The band of the C-H stretch of CH bonded to two C and Hf (10 modes per cell) at the reacting site after the step O-H* + HfCp2Cl2 → O-Hf(C5H5)2Cl* + HCl on hydroxylated monoclinic HfO2(-111), with 2.3 terminal OH and 2.3 bridging OH per nm² (1.3 nm² cell) was studied in rev-vdW-DF2 (remark: such values missed their lab check in r2SCAN+rVV10; the product may have lower forms), where its harmonic band position averaged over modes with intensities as weights equals 3124 cm⁻¹.
Within GGA-PBEsol, the band of the O-H stretch of hydrogen-bonded OH bonded to Si (one mode per cell) at the reacting site before the step O-H* + O-Hf(OMe)3* → (O)2Hf(OMe)2* + MeOH (earlier: Hf(OMe)4 monomer binds at O-H and loses OMe as MeOH) on amorphous SiO2 with 4.1 OH per nm² (1.5 nm² cell) (remark: such values missed their lab check in r2SCAN+rVV10; one small patch, and a learned potential made the glass) is found to have a harmonic wavenumber of 2924 cm⁻¹.
A B<sub>Al</sub>-v<sub>N</sub> pair in wurtzite AlN (P6<sub>3</sub>mc) (charge +3, Cs symmetry, local vibrational mode: the highest of 2) was studied in PBEsol at r²SCAN's lattice, where its harmonic wavenumber equals 993 cm⁻¹.
Within PBEsol at r²SCAN's lattice, an Al<sub>Zn</sub>-v<sub>Zn</sub> pair in wurtzite ZnO (P6<sub>3</sub>mc) (charge -1, C1 symmetry, local vibrational mode: the highest of 7 found about its light atoms, mainly a stretch of O-Al) (remark: its lab check passed, but had no case like this; the defect has a further local mode, which wasn't calculated) is found to have a harmonic wavenumber of 780 cm⁻¹.
Within r²SCAN, Ge on C's site next to interstitial C in C (Fd-3m) (charge -2, Cs symmetry, further mode above the host's phonon bands: the highest of 3 calculated, largest on a C with 3 C and 1 Ge as neighbours) (remark: the defect has a further local mode, which wasn't calculated) is found to have a harmonic wavenumber of 2017 cm⁻¹.
N<sub>S</sub> in tungstenite (WS<sub>2</sub>) (P6<sub>3</sub>/mmc) (2H polytype, at the measured lattice, charge 0, C3v symmetry, local vibrational mode: the 2nd highest of 3, 2-fold degenerate) was studied in RPBE, where its harmonic wavenumber equals 582 cm⁻¹.
A N<sub>O</sub>-N<sub>O</sub> pair in rhombohedral perovskite AlLaO<sub>3</sub> (charge 0, C1 symmetry, further mode above the host's phonon bands: the only one, largest on an O with 2 Al and 3 La as neighbours) was studied in r²SCAN, where its harmonic wavenumber equals 794 cm⁻¹.
The band of the Ir-H stretch of IrH bonded to 9 Ir (one mode per cell) at the reacting site after the step GeH4 → GeH3* + H* on bare iridium (111) substrate (1.0 nm² supercell) was studied in rev-vdW-DF2 (remark: such values missed their lab check in r2SCAN+rVV10; the product may have lower forms), where its harmonic wavenumber equals 2131 cm⁻¹.
A gain peak (mostly the O-H stretch of hydrogen-bonded OH bonded to two Al) in the infrared difference spectrum (after less before, reacting groups only, field normal to the surface, 20 cm-1 line width) of the step O-SiMe3* + Al2Me6 → O-Al2Me5* + SiMe4 (earlier: SiMe3(NMe2) binds at O-H and loses NMe2 as HNMe2) on hydroxylated α-Al2O3(0001), with 15.3 bridging OH per nm² (1.4 nm² cell) was studied in r²SCAN+rVV10 (remark: such values missed their lab check in r2SCAN+rVV10; the product may have lower forms), where its harmonic wavenumber equals 3619 cm⁻¹.
The band of the Si-N stretch of NH bonded to Hf and two Si (one mode per cell) at the reacting site after the step N-H* + Hf(NMe2)4 → N-Hf(NMe2)3* + HNMe2 on amorphous Si<sub>3</sub>N<sub>4</sub> at surface coverages of 4.3 nm⁻² for NH<sub>2</sub> and 4.3 nm⁻² for NH (1.2 nm² supercell) was studied in GGA-PBEsol (remark: such values missed their lab check in r2SCAN+rVV10; one small patch, and a learned potential made the glass; the product may have lower forms), where its harmonic wavenumber equals 774 cm⁻¹.
Within HSE06 at r²SCAN's lattice, a H<sub>i</sub>-H<sub>i</sub> pair in tetragonal SnO (charge +2, C1 symmetry, local vibrational mode: the 2nd highest of 6, mainly a stretch of O-H) (remark: the structure may be metastable in r2SCAN) is found to have a harmonic wavenumber of 3393 cm⁻¹.
Within r²SCAN+rVV10, the band of the umbrella of CH3 bonded to Si (2 modes per cell) at the reacting site before the step O-H* + O-SiMe2(NMe2)* → (O)2SiMe2* + HNMe2 (earlier: SiMe2(NMe2)2 binds at O-H and loses NMe2 as HNMe2) on InGaZnO<sub>4</sub> (amorphous, surface OH: 6.9 nm⁻²) (1.2 nm² supercell) (remark: such values missed their lab check in r2SCAN+rVV10; one small patch, and a learned potential made the glass) is found to have a harmonic band position averaged over modes with intensities as weights of 1267 cm⁻¹ and a harmonic frequency with H replaced by D of 1014 cm⁻¹.
Na on Cu's site next to interstitial H in Cu2O (Pn-3m) (charge +1, C1 symmetry, local vibrational mode: the 4th highest of 6, mostly of atoms other than the defect's H, in a phonon gap) was studied in r²SCAN (remark: its lab check passed, but had no case like this; the structure may be metastable in r2SCAN), where its harmonic wavenumber equals 456 cm⁻¹, its harmonic frequency with the defect's H replaced by D equals 442 cm⁻¹ and its harmonic LVM frequency with one ¹⁶O located 0.98 Å from the defect H replaced by ¹⁸O equals 438 cm⁻¹.
The band of the rock of CH3 bonded to C (mixed with the rock of CH2 bonded to two C; rock of CH2 bonded to C and Si; one mode per cell) at the reacting site after the step Si-H* + Si(nPr)(OMe)3 → Si-Si(nPr)(OMe)2* + MeOH on Si(100)-(2×1):H with one H bonded to each Si of every dimer (1.2 nm² supercell) was studied in GGA-PBEsol (remark: the product may have lower forms), where its harmonic wavenumber equals 762 cm⁻¹.
Within r²SCAN+rVV10, a gain peak (mostly the C-C stretch of CH bonded to two C and Mo) in the infrared difference spectrum (after less before, reacting groups only, field normal to the surface, 20 cm-1 line width) of the step C5H5* → C5H4* + H* (earlier: Cp is adsorbed alone) on bare molybdenum (110) substrate (1.1 nm² supercell) (remark: such values missed their lab check in r2SCAN+rVV10; the product may have lower forms) is found to have a harmonic wavenumber of 1091 cm⁻¹.
Within RPBE at r²SCAN's lattice, interstitial H next to interstitial O in cubic Y2O3 (Ia-3) (charge -1, C1 symmetry, local vibrational mode: the 3rd highest of 5, a bend or wag of H across its bond to O) is found to have a harmonic wavenumber of 786 cm⁻¹.
Within RPBE at r²SCAN's lattice, a Si<sub>Ga</sub>-O<sub>i</sub> pair in monoclinic Ga<sub>2</sub>O<sub>3</sub> (charge +1, at a 4-fold site of Ga and a 3-fold site of O, Cs symmetry, local vibrational mode: the 3rd highest of 5) (remark: its lab check passed, but had no case like this) is found to have a harmonic wavenumber of 918 cm⁻¹.
B on Ga's site next to a vacancy of Ga in wurtzite GaN (P63mc) (charge -1, C1 symmetry, local vibrational mode: the 5th highest of 6 found about its light atoms, in a phonon gap) was studied in r²SCAN (remark: its lab check passed, but had no case like this), where its harmonic wavenumber equals 445 cm⁻¹ and its harmonic vibrational frequency with the defect's ¹¹B replaced by ¹⁰B equals 449 cm⁻¹.
The band of the twist of CH2 bonded to C and N (mixed with the rock of CH3 bonded to C; 4 modes per cell) at the reacting site after the step Hf(NEtMe)4 → Hf(NEtMe)3* + NEtMe* on p(2×2) buckled-dimer reconstruction of clean Ge(100) (1.3 nm² supercell) was studied in rev-vdW-DF2 (remark: the product may have lower forms), where its harmonic band position averaged over modes with intensities as weights equals 1277 cm⁻¹.
A F<sub>O</sub>-H<sub>i</sub> pair in quartz-type GeO<sub>2</sub> (charge 0, C1 symmetry, local vibrational mode: the 3rd highest of 3, a bend or wag of H across its bond to Ge, in a phonon gap) was studied in r²SCAN (remark: its lab check passed, but had no case like this; may lie within the host's longitudinal optical band), where its harmonic wavenumber equals 647 cm⁻¹.
A gain peak (mostly the symmetric C-H stretch of CH3 bonded to C) in the infrared difference spectrum (after less before, reacting groups only, field normal to the surface, 20 cm-1 line width) of the step ZnEt2 → ZnEt* + Et* on Ru(0001), with a quarter layer of O in hcp hollows (2×2) (1.0 nm² cell) was studied in r²SCAN+rVV10 (remark: such values missed their lab check in r2SCAN+rVV10; the product may have lower forms), where its harmonic wavenumber equals 2990 cm⁻¹.
A vacancy of S next to interstitial H in zinc-blende ZnS (F-43m) (charge +1, C2v symmetry, local vibrational mode: the highest of 3, an asymmetric Zn-H-Zn stretch) was studied in PBEsol at r²SCAN's lattice (remark: rough, as the stretch pulls hard on its neighbours), where its harmonic mode frequency ω (64-site supercell, Brillouin zone sampled at one point) equals 1139 cm⁻¹.
Within rev-vdW-DF2, the band of the bend of CH bonded to two C and Ru (the 6th highest in wavenumber of 6 such; 3 modes per cell) at the reacting site after the step RuCp2 → Ru(C5H5)* + C5H5* on bare tungsten (110) substrate (1.1 nm² supercell) (remark: such values missed their lab check in r2SCAN+rVV10; the product may have lower forms) is found to have a harmonic band position averaged over modes with intensities as weights of 760 cm⁻¹.
Within r²SCAN+rVV10, the band of the symmetric Co-N stretch of NH bonded to C and two Co (mixed with the motion of the slab's own bonds; one mode per cell) at the reacting site after the step aniline → NHPh* + H* (aniline dissociates at a bond to H) on bare cobalt (0001) substrate (0.8 nm² supercell) (remark: such values missed their lab check in r2SCAN+rVV10; the product may have lower forms) is found to have a harmonic wavenumber of 357 cm⁻¹ and a harmonic frequency with H replaced by D of 349 cm⁻¹.